Simulation summary

Compound  Space group  Method  Atomic volume [Å^3/atom]
Co5Ti  Amm2  EAM (force field)  12.1